Calculated properties

| Crystal | Space group | observed | Theory | Result |
|---|---|---|---|---|
| F3Fe2O | #74 | - | r²SCAN+U shifted to the HSE06 gap | refractive index n (λ → ∞) 1.84; electronic dielectric constant 3.40; real refractive index (589 nm) 1.95; static electronic birefringence 0.226; birefringence Δn at 589 nm 0.323; photon energy at which the direct absorption coefficient reaches 1 μm⁻¹ 2.79 eV |
| manganese chromium tantalum oxide Mn2CrTaO6 | #146 | - | r²SCAN+U shifted to the HSE06 gap | refractive index n (λ → ∞) 2.17; electronic dielectric constant 4.71; real refractive index (589 nm) 2.24; static electronic birefringence 0.014; birefringence Δn at 589 nm 0.012; reciprocal dispersive power 24 |
| sodium indium tin bromide NaInSn2Br6 | #1 | - | r²SCAN+rVV10 shifted to the HSE06 gap | refractive index n (λ → ∞) 2.14; electronic dielectric constant 4.58; real refractive index (589 nm) 2.27; static electronic birefringence 0.122; birefringence Δn at 589 nm 0.158; reciprocal dispersive power 11 |
| barium tin telluride Ba4SnTe5 | #139 | - | r²SCAN+rVV10 shifted to the HSE06 gap | refractive index n (λ → ∞) 2.88; electronic dielectric constant 8.27; real refractive index (589 nm) 2.38; static electronic birefringence 0.326; birefringence Δn at 589 nm 0.666; photon energy at which the direct absorption coefficient reaches 1 μm⁻¹ 1.41 eV |
| MnP2S8 | #2 | - | r²SCAN+rVV10 shifted to the HSE06 gap | refractive index n (λ → ∞) 2.94; electronic dielectric constant 8.67; real refractive index (589 nm) 3.05; static electronic birefringence 0.590; birefringence Δn at 589 nm 0.981; photon energy at which the direct absorption coefficient reaches 1 μm⁻¹ 1.05 eV |
| K-Ag-Bi compound K2AgBi | #63 | - | r²SCAN shifted to the HSE06 gap+SOC | refractive index n (λ → ∞) 2.91; electronic dielectric constant 8.49; real refractive index (589 nm) 3.73; static electronic birefringence 0.647; birefringence Δn at 589 nm 1.555; photon energy at which the direct absorption coefficient reaches 1 μm⁻¹ 1.48 eV |
| calcium manganese tantalum oxide Ca2MnTa2O8 | #15 | - | r²SCAN+U shifted to the HSE06 gap | refractive index n (λ → ∞) 2.00; electronic dielectric constant 3.99; real refractive index (589 nm) 2.04; static electronic birefringence 0.053; birefringence Δn at 589 nm 0.057; reciprocal dispersive power 34 |
| potassium tin molybdenum fluoride KSnMoF6 | #143 | - | r²SCAN+U shifted to the HSE06 gap | refractive index n (λ → ∞) 1.70; electronic dielectric constant 2.90; real refractive index (589 nm) 1.74; static electronic birefringence 0.071; birefringence Δn at 589 nm 0.082; reciprocal dispersive power 27 |
| CaHgF5 | C2/c | - | r²SCAN shifted to the HSE06 gap | refractive index n (λ → ∞) 1.91; electronic dielectric constant 3.66; real refractive index (589 nm) 1.52; static electronic birefringence 0.245; birefringence Δn at 589 nm 1.459; photon energy at which the direct absorption coefficient reaches 1 μm⁻¹ 1.56 eV |
| Al3B4EuO12 | #5 | - | r²SCAN shifted to the HSE06 gap | refractive index n (λ → ∞) 1.75; electronic dielectric constant 3.06; real refractive index (589 nm) 1.80; static electronic birefringence 0.110; birefringence Δn at 589 nm 0.156; reciprocal dispersive power 11 |
| hexagonal O3W | #191 | O3W (P21/c): refractive index 2.5 (single crystal, 298 K, mean of principal indices, modified Chaulnes method), electronic permittivity 5 (300 K), size of the birefringence 0.42 (single crystal, 298 K, maximum birefringence, modified Chaulnes method) | r²SCAN shifted to the HSE06 gap | refractive index n (λ → ∞) 2.44; electronic dielectric constant 5.94; real refractive index (589 nm) 2.68; static electronic birefringence 0.075; birefringence Δn at 589 nm 0.160; photon energy at which the direct absorption coefficient reaches 1 μm⁻¹ 2.85 eV |
| lithium chromium zirconium sulfide LiCrZrS4 | #74 | - | r²SCAN shifted to the HSE06 gap | refractive index n (λ → ∞) 2.72; electronic dielectric constant 7.37; real refractive index (589 nm) 3.20; static electronic birefringence 0.062; birefringence Δn at 589 nm 0.195; photon energy at which the direct absorption coefficient reaches 1 μm⁻¹ 1.96 eV |
| rubidium palladium indium chloride RbPdInCl6 | #149 | - | r²SCAN+rVV10 shifted to the HSE06 gap | refractive index n (λ → ∞) 1.77; electronic dielectric constant 3.13; real refractive index (589 nm) 1.82; static electronic birefringence 0.039; birefringence Δn at 589 nm 0.052; reciprocal dispersive power 18 |
| sodium titanium iodide NaTi2I6 | #5 | - | r²SCAN+U+rVV10 shifted to the HSE06 gap | refractive index n (λ → ∞) 2.29; electronic dielectric constant 5.23; real refractive index (589 nm) 2.28; static electronic birefringence 0.267; birefringence Δn at 589 nm 0.093; photon energy at which the direct absorption coefficient reaches 1 μm⁻¹ 1.09 eV |
| LiAgNpBr6 | P-31c | - | r²SCAN+rVV10 shifted to the HSE06 gap | refractive index n (λ → ∞) 2.04; electronic dielectric constant 4.15; real refractive index (589 nm) 2.15; static electronic birefringence 0.004; birefringence Δn at 589 nm 0.002; photon energy at which the direct absorption coefficient reaches 1 μm⁻¹ 2.61 eV |
| TlBiSeS | R3m | - | r²SCAN+rVV10 shifted to the HSE06 gap | refractive index n (λ → ∞) 3.83; electronic dielectric constant 14.6; real refractive index (589 nm) 4.82; static electronic birefringence 0.072; birefringence Δn at 589 nm 0.054; photon energy at which the direct absorption coefficient reaches 1 μm⁻¹ 1.09 eV |
| calcium magnesium arsenide Ca2Mg2As3 | #12 | - | r²SCAN shifted to the HSE06 gap | refractive index n (λ → ∞) 2.92; electronic dielectric constant 8.53; real refractive index (589 nm) 3.44; static electronic birefringence 0.259; birefringence Δn at 589 nm 0.609; photon energy at which the direct absorption coefficient reaches 1 μm⁻¹ 1.61 eV |
| ClNSi | #29 | - | r²SCAN+rVV10 shifted to the HSE06 gap | refractive index n (λ → ∞) 1.77; electronic dielectric constant 3.12; real refractive index (589 nm) 1.79; static electronic birefringence 0.087; birefringence Δn at 589 nm 0.092; reciprocal dispersive power 54 |
| Ba3IrO6 | Fm-3m | - | r²SCAN shifted to the HSE06 gap | refractive index n (λ → ∞) 2.27; electronic dielectric constant 5.16; real refractive index (589 nm) 2.60; photon energy at which the direct absorption coefficient reaches 1 μm⁻¹ 2.38 eV; calculated onset–gap separation (E_onset − E_gap) 0.58 eV; photon energy at which the direct absorption coefficient reaches 10 μm⁻¹ 2.45 eV |
| C7H17NO7S | #2 | - | r²SCAN+rVV10 shifted to the HSE06 gap | refractive index n (λ → ∞) 1.59; electronic dielectric constant 2.52; real refractive index (589 nm) 1.60; static electronic birefringence 0.019; birefringence Δn at 589 nm 0.019; reciprocal dispersive power 80 |
| Rb2AuH3 | C2/c | - | r²SCAN shifted to the HSE06 gap | refractive index n (λ → ∞) 1.92; electronic dielectric constant 3.68; real refractive index (589 nm) 2.10; static electronic birefringence 0.194; birefringence Δn at 589 nm 0.361; photon energy at which the direct absorption coefficient reaches 1 μm⁻¹ 1.99 eV |
| C11H9N3O4 | #11 | - | r²SCAN+rVV10 shifted to the HSE06 gap | refractive index n (λ → ∞) 1.76; electronic dielectric constant 3.08; real refractive index (589 nm) 1.80; static electronic birefringence 0.268; birefringence Δn at 589 nm 0.296; reciprocal dispersive power 26 |
| NaBePO4 | I-4 | NaBePO4 (beryllonite, P21/c): refractive index 1.558 (at 589 nm, single listed index), size of the birefringence 0.009 (single crystal, at 589 nm) | r²SCAN shifted to the HSE06 gap | refractive index n (λ → ∞) 1.53; electronic dielectric constant 2.33; real refractive index (589 nm) 1.53; static electronic birefringence 0.006; birefringence Δn at 589 nm 0.006; reciprocal dispersive power 90 |
| K3BSe3 | C2/c | - | r²SCAN+rVV10 shifted to the HSE06 gap | refractive index n (λ → ∞) 1.94; electronic dielectric constant 3.75; real refractive index (589 nm) 2.02; static electronic birefringence 0.218; birefringence Δn at 589 nm 0.269; reciprocal dispersive power 15 |